Simulation summary

At the HSE06 level, tetragonal CuGaBr4 (I-4) shows an E_form of -0.89 eV/atom.